Computed values

formula; symmetry; system; theory; remark; mean electron effective mass [m_e]
AgZn2GaS4; Pmn2_1; in the unit cell of AgCd2GaS4; PBEsol; -; 0.13
Ge3SiO8; Immm; -3.6% strain along the [100] axis, no transverse cell relaxation; PBE; -; 0.31
YSc4AlN6; Cm; -; r2SCAN; -; 0.25
Ba2SrSn3O9; P-3m1; -; PBEsol; -; 0.12
CdZnMo2O8; P2; -; PBEsol; -; 1.48
YScAl2N4; P2/m; -; revPBE; -; 0.34
BiPb2TaO6; Amm2; -; PBE; -; 0.61
Ta2O5; Cmmm; (001) plane strained biaxially by -0.8%; LDA; doubtful; 0.38
Mg4S3Te; P3m1; -; PBEsol+D3; -; 0.24
fluorite MgF2; Fm-3m; -3% strain along the [110] axis, no transverse cell relaxation; PBE; -; 0.50
BaSrHf2O6; P4/mmm; +1% strain along the [001] axis, no transverse cell relaxation; SCAN; -; 0.48
K2Hg3Ge2Te8; C2; -; PBE; -; 0.50